Calculated properties

| crystal | symmetry | system | theory | remark | result |
|---|---|---|---|---|---|
| cuprite Cu2O | - | complex formed by interstitial hydrogen and a copper vacancy defect, charge state 0 | r2SCAN meta-GGA | - | mean QTAIM charge q(Cu) of 3 atoms 4.1 Å from the centre of the defect 0.55 e |
| isolated Mo adatom on Cu(111) with 25% Ta in the top layer | - | - | transition-state theory on RPBE | not checked against measurements; the adatom is metastable, as it's lower once it enters or rearranges the surface; the adatom is partly embedded, or the surface buckles under it; functionals disagree on its spin; the added element's arrangement is assumed; the prefactor is assumed, and may be tenfold off | site-exchange rate per path with a top-layer atom, 25 °C 31 s⁻¹; site-exchange rate per path with a top-layer atom, 100 °C 7200 s⁻¹; site-exchange rate per path with a top-layer atom, 250 °C 3.9e+06 s⁻¹; site-exchange rate per path with a top-layer atom, 400 °C 1.4e+08 s⁻¹ |
| gas-phase reaction Si(NH2)4 → Si(NH2)3 + NH2 | - | - | r²SCAN-D4//PBE0-D3(BJ) | not checked against measurements | bond dissociation enthalpy, ΔH_298 445.2 kJ/mol |
| amorphous Si3N4, surface groups: 4.3 NH2/nm² + 4.3 NH/nm² | - | reaction PH2(tBu) → C4H10P* + H* (by P-H scission, with the H going to the surface's N, opening one of the surface's Si-N bonds; PH2(tBu) = (tert-butyl)phosphine), at a gas pressure of 10 Pa, in a 1.16 nm² simulation cell | transition-state theory on ωB97M-V//r²SCAN+rVV10 | r2SCAN+rVV10 missed its lab check on sticking probabilities; its edge-sharing tetrahedra may be unusually reactive; one patch of a glass that a learned potential made; the product can fall back, so it assumes a further step that takes 1 s; the slab has a lower form | base-10 logarithm of the per-site net rate in s⁻¹ at 150 °C, assuming no competing reactions -19.3; base-10 logarithm of the per-site net rate in s⁻¹ at 250 °C, assuming no competing reactions -18.2; base-10 logarithm of the per-site net rate in s⁻¹ at 350 °C, assuming no competing reactions -17.5; base-10 logarithm of the per-site net rate in s⁻¹ at 450 °C, assuming no competing reactions -16.9 |
| dissociation of adsorbed AlHF2 into adsorbed AlHF and F on Ru(0001) | - | - | harmonic transition-state theory on RPBE//rev-vdW-DF2 | - | base-10 logarithm of the forward reaction rate constant in s⁻¹ at 200 °C 2.1; base-10 logarithm of the forward reaction rate constant in s⁻¹ at 300 °C 4.1; base-10 logarithm of the forward reaction rate constant in s⁻¹ at 400 °C 5.4; log10 of the site-normalized backward rate constant in s⁻¹ at unit coverages, 300 °C 11.4; log10 of the reactive sticking coefficient at 300 °C 0.0 |
| W cluster with 3 atoms on Ti(0001) | - | lowest-lying isomer found, unreacted with the support | r²SCAN+rVV10 | this method missed its lab check; rests on an intact structure that is metastable against reacting with the surface; the slab's magnetism may be an artefact | −E_form per atom of the adsorbed cluster, relative to isolated adatoms (positive = stable) 0.96 eV; detachment energy of one atom to an isolated adatom 1.79 eV; energy per atom relative to the bulk metal 1.91 eV; average binding energy per atom of the supported cluster, free-atom reference (positive = bound) 6.44 eV |
| tetragonal (P42/nmc) Hf0.5Zr0.5O2 co-doped with 6.25 at.% Al and 6.25 at.% Ta (cation basis) | - | coherent with the (001) plane of the polar phase at -2% biaxial strain, in its own most stable orientation, one SQS supercell (Hf14Zr14Al2Ta2O64) | DFT-LDA | not checked against measurements; the tetragonal cell is distorted, and is tetragonal only on average | shortest pseudocubic lattice parameter 4.859 Å; bpc (apc ≤ bpc ≤ cpc) 5.089 Å; long-axis lattice parameter of the pseudocubic cell 5.188 Å |
| amorphous Al2O3 with 7.2 OH per nm² | - | reaction [C6H5O]* + MoCl5 → Cl* + [C6H5O]MoCl4 at a full inhibitor layer of phenol (bound by phenol + OH* → C6H5O* + H2O; 3.6 per nm²), 1.11 nm² cell | optB88-vdW//r²SCAN+rVV10 | not checked against measurements; from a constrained structure, not a true saddle; one patch of a glass that a learned potential made; the constraint may raise the top; the products lie above the transition state; the slab has a lower form | ΔE‡ relative to the separated reactants 0.02 eV |
| gaseous RuOBr | - | name: bromooxoruthenium | ωB97M-V//ωB97X-D3(BJ) | not checked against measurements; a ground state's spin is unsure | ionization energy (adiabatic) 8.99 eV; vertical electron affinity 2.16 eV; adiabatic electron affinity Eea 2.58 eV |
| gas-phase dissociation Ta(NtBu)Cl → TaCl + NtBu | - | - | B2GP-PLYP-D3(BJ)//ωB97X-D3(BJ) | not checked against measurements; includes a large, rough spin-orbit shift; a ground state's spin is unsure; spin-contaminated | BDE at 0 K 6.29 eV |
| bare NiSi(010), in the setting Pnma, whose b is the shortest axis | - | surface Ni atom (bonded to 4 Si, and to Cl of the adsorbate; 0.3 Å above the adsorbate-free surface's top heavy atom) beside intact adsorbed HfCl4, coverage 0.89 per nm² | PBEsol ΔSCF on r²SCAN+rVV10 geometries | its lab check passed, but had no case like this; the thin slab distorts; the surface is metastable, as it has a lower form; its calibration, in a metal, may not carry over | BE(Ni 2p3/2) relative to the Fermi edge with single-line experimental calibration 852.87 eV |
| acid dissociation equilibrium [Ga(C2H7NO)(H2O)4]³⁺ ⇌ [Ga(C2H7NO)(OH)(H2O)3]²⁺ + H⁺ in water | - | ligand, in any protonation state: ethanolamine | ωB97M-V/SMD//B3LYP-D4 with 12 explicit outer waters | this method missed its lab check; the method's mean absolute error on like measurements is 1.6 log units | pK_a at 25 °C 3.1; standard reaction free energy ΔG° at 25 °C 17.5 kJ/mol |
| bare W(110) | - | reaction Mo(C6H6)2 → C12H11Mo* + H* (by C-H scission) at a full inhibitor layer of (dimethylamino)trimethylsilane (bound by SiMe3(NMe2) → SiC5H14N* + ½ H2; 2.0 per nm²), less one molecule per cell,, 1.48 nm² cell, gas at 10 Pa | transition-state theory on r²SCAN+rVV10 | not checked against measurements; a structure isn't fully relaxed; assumes that the H is carried off; with estimated vibrations | base-10 logarithm of the per-site net rate in s⁻¹ at 150 °C, assuming no competing reactions 4.2; base-10 logarithm of the per-site net rate in s⁻¹ at 250 °C, assuming no competing reactions 4.2; base-10 logarithm of the per-site net rate in s⁻¹ at 350 °C, assuming no competing reactions 4.1 |
| step-free, uncovered PdSi(010) surface (MnP prototype) | - | surface cell area 137 Å² | r²SCAN + Boltzmann transport | this method missed its lab check on pure metals | non-specularity 1 − p of electron scattering (0 if specular) 0.448; resistivity increase due to surface scattering times film thickness, per surface, for thick films, averaged over the direction of current flow 10.31 μΩ cm nm; one surface's contribution to (ρ − ρ0)d in a thick film with current along [100] 8.03 μΩ cm nm; one surface's contribution to (ρ − ρ0)d in a thick film with current along [001] 12.58 μΩ cm nm; degree of diffuse electron scattering 1 - p without relaxation (0 when purely specular) 0.441; Δρ·d per surface, thick-film limit, p = 0 22.99 μΩ cm nm |
| amorphous InGaZnO4 of low density (5.24 g/cm³) | - | O atom (bonded to 1 In, 1 Ga and 2 Zn; to 1 In, 1 Ga and 1 Zn without the defect; 3.10 Å from the defect) at interstitial H (charge -1; as H on metal; nearest metals Zn at 1.7 Å, Zn at 1.8 Å, Ga at 3.3 Å, In at 3.5 Å and In at 3.6 Å) | HSE06 on r²SCAN geometries | such values missed their lab check; a learned potential made the glass; usually not the lowest form at this charge; includes a lasting rearrangement of the glass | C_Q(¹⁷O) -3.12 MHz |
| isolated Pd⁰–Au⁰ atom pair | - | spin-polarized (unrestricted), lowest state found | scalar-relativistic PBE0 | unlike r2SCAN's | net number of unpaired spins at a separation of 0.45 Å 3 |
| gas-phase reaction CoCp(CO)2 + Si(OH)4 → Co(OSi(OH)3)(CO)2 + CpH | - | second reactant: a molecular model of a silanol, in a model with no Si-H; surface modeled: silica | ωB97X-D3(BJ) | - | distance between the newly bonded H and C atoms in the second product 1.11 Å; H–C Mayer bond order in the second product (new bond) 0.92 |
| cubic NiSi2 | Fm-3m, No. 225 | random distribution of interstitial hydrogen, defect-to-lattice-site ratio 12.1:100 | LDA on PBEsol geometries | many defects may have changed form on relaxing; not fully relaxed | Fermi-level DOS per atom 0.27 states/(eV atom) |
| gaseous RhO3⁺ | - | triplet, cation of: rhodium trioxide | ωB97X-D3(BJ) | a ground state's spin is unsure | ZPE correction 0.178 eV |
| electron-impact fragmentation of MgCl(SH) gas into the cation Mg(SH)⁺ and the atomic anion Cl⁻ | - | - | ωB97M-V//ωB97X-D3(BJ) | not checked against measurements | 0 K thermochemical limit for the reaction 8.43 eV |
| wurtzite AlN | P63mc | As on N's site | HSE06 hybrid DFT | the host's gap may be too narrow | (0/+1) CTL above the VBM 1.25 eV; donor ionization energy (0/+1) 4.35 eV |
| glassy Zn2SiO4 | - | reaction Si-O + H2O → Si-OH + H-O of one molecule with one Si-O bond, attack at Si with 4 O nearest neighbors, breaking a typical 1.66 Å bond to O, which has 2 Si and 1 Zn neighbors and bond angles of 120° and 121° with that bond | PBE0-D3(BJ) on r²SCAN+rVV10 geometries | barely checked against measurements; a learned potential made the glass; other bonds change too; probably about 0.2 eV too low, to judge by coupled cluster on molecules; the search is unsure in glasses with a metal; the highest of 2 saddles; includes a lasting rearrangement of the glass | saddle-point energy (isolated molecule + pristine glass taken as zero) 1.47 eV |
| adsorbed H2O on a bare monoclinic HfO2 (001) surface | - | coverage 0.95 per nm², reacted: split into OH (on Hf) and H (on O), 1 O-H bond opened | r²SCAN+rVV10 | the surface is metastable, as it has a lower form; other products may be lower | reactive adsorption energy relative to the gas-phase molecule (negative = exothermic) -2.58 eV |
| amorphous In-Ga-Zn-O (In:Ga:Zn = 4:1:1) | - | In atom (bonded to 5 O; 3.99 Å from the defect) at an O vacancy holding one H (charge -1; as H on metal; the missing O was bonded to 2 In, 1 Ga and 1 Zn; nearest metals Zn at 1.8 Å, In at 1.8 Å, Zn at 2.5 Å, In at 2.7 Å and In at 3.5 Å) | HSE06 on r²SCAN geometries | such values missed their lab check, which had only other elements; a learned potential made the glass; it may ionize in a larger cell; metals trap two of the electrons, and in HSE06 such forms are almost never as stable as charge +1 | QCC C_Q for In-115 -273 MHz |
| hexagonal GaAs | P6_3mc, No. 186 | glide on (10-10) with slip vector 1/3[-12-10], slip between atomic layers separated by 2.31 Å | LDA on r²SCAN geometries | not checked against measurements | unstable stacking fault energy γ_usf with in-plane relaxation also allowed 1089 mJ/m² |
| Ge | - | substitutional tantalum atom, ground-state structure at each charge state q | r2SCAN meta-GGA | - | elastic dipole P at charge -1, Fermi level at the valence band maximum, with Pij = P δij (positive for expansion of the host) 4.4 eV |
| decomposition of adsorbed Al(Me-amd)I to adsorbed AlI and adsorbed Me-amd on RhAl(110) terminated by both Al and Rh | - | Me-amd: N,N'-dimethylacetamidinate | harmonic transition-state theory on optB88-vdW//rev-vdW-DF2 | the same calculation in rev-vdW-DF2 missed its lab check on barriers; DFT didn't follow the whole path | log10 of the site-normalized backward rate constant in s⁻¹ at unit coverages, 300 °C 11.8 |
| wurtzite GaN | P63mc | interstitial F, charge +1, C1 symmetry | r2SCAN meta-GGA | - | length of the defect's F-N bond 1.517 Å; total spin moment m_spin 0 μ_B |
| substitutional Cu at a site 2.2 Å below the Ir(111) surface | - | - | rev-vdW-DF2 | this method missed its lab check on pure metals | Cu_Ir defect formation energy with chemical potentials from solid Cu and solid Ir 0.37 eV; E_seg (vs. equivalent site 4.4 Å deep, negative when this site is preferred) -0.28 eV |
| (101)-oriented α-cristobalite SiO2 with a single-silanol surface concentration of 4.9 × 10¹⁴ cm⁻² | - | O atom (in C4H12NO3Si; bonded to C and O; accepting an H bond from O) of the adsorbed product of the step O-SiMe2(NMe2)* + O3 → O-SiMe(NMe2)(CH2-OOOH)* (earlier: SiMe2(NMe2)2 binds at O-H and loses NMe2 as HNMe2), at a coverage of 0.61/nm² | r²SCAN on r²SCAN+rVV10 geometries | the product may have lower forms | Bader charge on O in the ground state -0.66 e; Bader charge on core-ionised O, counting the hole's positive charge -0.38 e; extra electrons in the adsorbate's Bader volumes with the core hole relative to the ground state (overestimate of charge transfer) 0.08 |
| the reaction H2* + Br* → HBr* + H* on N/Ti-terminated TiN(100) | - | - | rev-vdW-DF2 | this method missed its lab check; freeing the products takes more than this barrier; a reactant or product has no intact minimum | transition-state energy relative to the separately adsorbed reactants 1.87 eV |
| gaseous AsBr3 | - | name: arsenic tribromide | PBE0-D3(BJ)//ωB97X-D3(BJ) | not checked against measurements | ionization energy (adiabatic) 9.63 eV; vertical electron affinity 0.74 eV; adiabatic electron affinity Eea 2.04 eV; vertical detachment energy (VDE) of the anion 3.81 eV |